Simulation summary

20 nm of Si with 5×10¹⁹ cm⁻³ P on 1×10¹⁷ cm⁻³ In, after 0.0065 s at 1200 °C by our DFT code (PBEsol) => drive-in 2.91 nm, sheet resistance 872 Ω/sq, slope at the junction 0.629 nm/decade, active dopant at the surface 5.00 10¹⁹ cm⁻³
gallium-doped silicon (1×10¹⁸ cm⁻³) topped by 20 nm doped with arsenic to 4×10²⁰ cm⁻³, after a drive-in of 0.02 s at 1200 °C by our DFT code (PBEsol) => drive-in 2.76 nm, sheet resistance 311 Ω/sq, slope at the junction 0.403 nm/decade, active dopant at the surface 19.4 10¹⁹ cm⁻³
33.5 nm of Si with 3×10²⁰ cm⁻³ As on 5×10¹⁸ cm⁻³ B, after 0.0046 s at 1250 °C with 5 times the interstitials by VASP (r2SCAN) with the Fermi model => drive-in 8.24 nm, sheet resistance 170 Ω/sq, slope at the junction 1.68 nm/decade, active dopant at the surface 22.2 10¹⁹ cm⁻³
P-doped Si (29 nm, 5×10²⁰ cm⁻³) on Ga-doped Si (3×10¹⁷ cm⁻³) annealed for 0.0033 s at 1250 °C by VASP (r2SCAN) with the Fermi model => drive-in 14.8 nm, sheet resistance 147 Ω/sq, slope at the junction 1.22 nm/decade, active dopant at the surface 32.3 10¹⁹ cm⁻³
40 nm of Si with 5×10²⁰ cm⁻³ P on 1×10¹⁸ cm⁻³ B, after 0.001 s at 1250 °C by VASP (r2SCAN) with the Fermi model => drive-in 7.80 nm, sheet resistance 120 Ω/sq, slope at the junction 0.812 nm/decade, active dopant at the surface 32.3 10¹⁹ cm⁻³